DFT results

Calculations on a (001) slab of Co1 Nb1 O4 (#12) with the study of adsorption in HSE06+D4 (starting from r²SCAN's structures) yield an adsorption energy of H2O by HSE06+D4 of -1.15 eV, an adsorption energy of NH3 by HSE06+D4 of -1.59 eV and an adsorption energy of H2O less that of NH3 by HSE06+D4 of 0.45 eV. Calculations on a (100) slab of Mg3 Ni1 O4 (#139) with the study of adsorption in HSE06+D4 (starting from r²SCAN's structures) yield an adsorption energy of H2O by HSE06+D4 of -0.62 eV, an adsorption energy of NH3 by HSE06+D4 of -0.64 eV and an adsorption energy of H2O less that of NH3 by HSE06+D4 of 0.03 eV.